Simulation summary

- B at the coincidence boundary between Rh (111) and Ti (0001), interfacial solute density of one atom per 1.00 nm², 16:13 surface cells in coincidence at 13.9°, titanium layer strained by 1.6% and 1.6%: DFT-PBEsol (remark: not checked against measurements; an idealized interface, with no sites tried inside the Ti; a lower structure may exist) segregation energy from an interstitial site in bulk Rh (negative if bound) (most stable site) -0.30 eV